{"compound": "trigonal NiZnSn2", "space_group": "P-3m1, trigonal", "system": "-3% biaxial strain in the (0001) plane, other dimensions held", "method": "DFT (LDA)", "remark": "doubtful", "E_strain [meV atom⁻¹]": 28.13}
{"compound": "tetragonal Sr2GaTaO6", "space_group": "I4/m, tetragonal", "system": "-2% uniaxial strain along [001]", "method": "DFT (PBEsol)", "E_strain [meV atom⁻¹]": 3.545, "σ_uniaxial (tensile > 0) [GPa]": -4.642}
{"compound": "SnGe7", "space_group": "Pmm2", "system": "-1.6% biaxial strain in the (001) plane", "method": "PET-OMat-S (machine-learned potential)", "E_strain [meV atom⁻¹]": 5.168, "average of the two in-plane principal stresses (tension taken as positive) [GPa]": -2.018}
{"compound": "SnGe2Si3N8", "space_group": "Pm", "system": "+2.4% biaxial strain in the (001) plane, other dimensions held", "method": "DFT (PBEsol)", "E_strain [meV atom⁻¹]": 15.61, "average of the two in-plane principal stresses (tension taken as positive) [GPa]": 8.700}
{"compound": "orthorhombic Mg2CdPb", "space_group": "Pmm2, orthorhombic", "system": "-1% biaxial strain in the (100) plane", "method": "MACE-MPA-0 (machine-learned potential)", "E_strain [meV atom⁻¹]": 0.503, "average of the two in-plane principal stresses (tension taken as positive) [GPa]": -0.319}
{"compound": "monoclinic ordered Hg0.375Zn0.625Se", "space_group": "Pm, monoclinic", "system": "-1% biaxial strain in the (001) plane", "method": "PET-MAD-S 1.6 (machine-learned potential)", "E_strain [meV atom⁻¹]": 1.517, "average of the two in-plane principal stresses (tension taken as positive) [GPa]": -0.972}
{"compound": "monoclinic LiNbO3", "space_group": "C2/m, monoclinic", "system": "-2.25% biaxial strain in the (010) plane", "method": "CHGNet 0.3.0+D3(BJ) (machine-learned potential)", "E_strain [meV atom⁻¹]": 2.723, "average of the two in-plane principal stresses (tension taken as positive) [GPa]": -1.552}
{"compound": "GeSi3O8", "space_group": "Cmmm", "system": "+1.6% biaxial strain in the (001) plane", "method": "SevenNet-0 (machine-learned potential)", "E_strain [meV atom⁻¹]": 5.710, "average of the two in-plane principal stresses (tension taken as positive) [GPa]": 6.500}
{"compound": "wurtzite AlN", "space_group": "P63mc", "system": "+1.5% biaxial strain in the (0001) plane", "method": "DFT (PBE)", "E_strain [meV atom⁻¹]": 6.349, "average of the two in-plane principal stresses (tension taken as positive) [GPa]": 6.332}
{"compound": "tetragonal ordered Sn0.25Si0.75", "space_group": "P-4m2, tetragonal", "system": "+2% biaxial strain in the (110) plane, other dimensions held", "method": "DFT (PBEsol)", "E_strain [meV atom⁻¹]": 9.562, "average of the two in-plane principal stresses (tension taken as positive) [GPa]": 3.202}
{"compound": "SiGe3", "space_group": "P-6m2", "system": "+2% uniaxial strain along [1-100]", "method": "DFT (LDA)", "E_strain [meV atom⁻¹]": 3.944, "σ_uniaxial (tensile > 0) [GPa]": 2.962}
{"compound": "rhombohedral ordered Sn1.5Ge1.5N4", "space_group": "R-3m, rhombohedral", "system": "+1.5% biaxial strain in the (0001) plane", "method": "DFT (PBEsol)", "E_strain [meV atom⁻¹]": 7.014, "average of the two in-plane principal stresses (tension taken as positive) [GPa]": 6.538}
{"compound": "monoclinic ordered In0.5Ga0.5AlO3", "space_group": "Cm, monoclinic", "system": "+3% biaxial strain in the (100) plane", "method": "MACE-MPA-0 (machine-learned potential)", "E_strain [meV atom⁻¹]": 15.43, "average of the two in-plane principal stresses (tension taken as positive) [GPa]": 7.067}
{"compound": "tetragonal ZrO2", "system": "-3% uniaxial strain along [001]", "method": "PET-OMat-S (machine-learned potential)", "E_strain [meV atom⁻¹]": 8.841, "σ_uniaxial (tensile > 0) [GPa]": -8.600}
{"compound": "orthorhombic ordered InP0.4As0.6", "space_group": "Imm2, orthorhombic", "system": "-0.75% biaxial strain in the (010) plane", "method": "PET-OMat-S (machine-learned potential)", "E_strain [meV atom⁻¹]": 1.025, "average of the two in-plane principal stresses (tension taken as positive) [GPa]": -0.791}
{"compound": "trigonal YGaN2", "space_group": "P3m1, trigonal", "system": "-1.2% biaxial strain in the (0001) plane", "method": "hybrid DFT (HSE06)", "remark": "doubtful: it includes the strain energy of another functional's geometry", "E_strain [meV atom⁻¹]": 3.264}
{"compound": "orthorhombic ordered TaAs0.5P0.5", "space_group": "Imm2, orthorhombic", "system": "+1.5% uniaxial strain along [010]", "method": "MACE-MPA-0 (machine-learned potential)", "E_strain [meV atom⁻¹]": 3.064, "σ_uniaxial (tensile > 0) [GPa]": 3.978}
{"compound": "CdZnSSe", "space_group": "P3m1", "system": "+1% biaxial strain in the (0001) plane, other dimensions held", "method": "DFT (PBE)", "E_strain [meV atom⁻¹]": 1.476, "average of the two in-plane principal stresses (tension taken as positive) [GPa]": 1.187}
{"compound": "monoclinic ordered InP0.75As0.25", "space_group": "Cm, monoclinic", "system": "+1% biaxial strain in the (001) plane", "method": "MACE-MPA-0 (machine-learned potential)", "E_strain [meV atom⁻¹]": 1.626, "average of the two in-plane principal stresses (tension taken as positive) [GPa]": 0.946}
{"compound": "trigonal ordered WSe1.25Te0.75", "space_group": "P3m1, trigonal", "system": "+1.5% biaxial strain in the (0001) plane, other dimensions held", "method": "PET-MAD-S 1.6+D3(BJ) (machine-learned potential)", "E_strain [meV atom⁻¹]": 5.570, "average of the two in-plane principal stresses (tension taken as positive) [GPa]": 2.557}
{"compound": "orthorhombic La2InAl2Sb", "space_group": "Imm2, orthorhombic", "system": "-2% biaxial strain in the (001) plane", "method": "PET-OMat-S (machine-learned potential)", "E_strain [meV atom⁻¹]": 5.623, "average of the two in-plane principal stresses (tension taken as positive) [GPa]": -1.750}
{"compound": "trigonal PbSbAsO6", "space_group": "P312, trigonal", "system": "+2% biaxial strain in the (0001) plane, other dimensions held", "method": "DFT (PBE)", "E_strain [meV atom⁻¹]": 10.65, "average of the two in-plane principal stresses (tension taken as positive) [GPa]": 6.119}
{"compound": "rhombohedral ordered InP0.25As0.75", "space_group": "R3m, rhombohedral", "system": "+2.4% uniaxial strain along [11-20]", "method": "DFT (PBEsol)", "E_strain [meV atom⁻¹]": 3.520, "σ_uniaxial (tensile > 0) [GPa]": 1.719}
{"compound": "orthorhombic LuSc2N3", "space_group": "Immm, orthorhombic", "system": "+2.4% uniaxial strain along [001], other dimensions held", "method": "DFT (r2SCAN)", "E_strain [meV atom⁻¹]": 8.176, "σ_uniaxial (tensile > 0) [GPa]": 9.467}
{"compound": "tetragonal SiO2", "space_group": "I-4m2, tetragonal", "system": "-1.5% biaxial strain in the (100) plane", "method": "DFT (PBEsol)", "E_strain [meV atom⁻¹]": 3.742, "average of the two in-plane principal stresses (tension taken as positive) [GPa]": -1.721}
{"compound": "hexagonal ordered Hf0.5Zr0.5N", "space_group": "P-6m2, hexagonal", "system": "+1.6% biaxial strain in the (0001) plane, other dimensions held", "method": "PET-OMat-S (machine-learned potential)", "E_strain [meV atom⁻¹]": 11.01, "average of the two in-plane principal stresses (tension taken as positive) [GPa]": 8.996}
{"compound": "monoclinic HfWO5", "space_group": "Pm, monoclinic", "system": "+2.4% uniaxial strain along [001], other dimensions held", "method": "PET-OMAD-S (machine-learned potential)", "E_strain [meV atom⁻¹]": 4.694, "σ_uniaxial (tensile > 0) [GPa]": 4.429}
{"compound": "Li2TaAsO6", "space_group": "R3", "system": "-1.2% biaxial strain in the (0001) plane", "method": "DFT (PBE)", "E_strain [meV atom⁻¹]": 2.451, "average of the two in-plane principal stresses (tension taken as positive) [GPa]": -3.396}
{"compound": "rhombohedral perovskite LaGaO3", "system": "+1.5% biaxial strain in the (0001) plane", "method": "DFT (PBE)", "E_strain [meV atom⁻¹]": 5.852, "average of the two in-plane principal stresses (tension taken as positive) [GPa]": 5.021}
{"compound": "1T-HfSe2", "space_group": "P-3m1, trigonal", "system": "+3% biaxial strain in the (0001) plane, other dimensions held", "method": "PBE+rVV10L", "E_strain [meV atom⁻¹]": 18.20, "average of the two in-plane principal stresses (tension taken as positive) [GPa]": 3.608}
{"compound": "calcio-olivine (Ca2SiO4)", "system": "+2.4% biaxial strain in the (010) plane", "method": "rigid-ion Morse (force field)", "E_strain [meV atom⁻¹]": 7.445, "average of the two in-plane principal stresses (tension taken as positive) [GPa]": 3.506}
{"compound": "orthorhombic ordered In0.75Ga0.25P0.25Sb0.75", "space_group": "Pmm2, orthorhombic", "system": "+3.6% uniaxial strain along [001]", "method": "DFT (PBE)", "remark": "doubtful", "E_strain [meV atom⁻¹]": 5.498}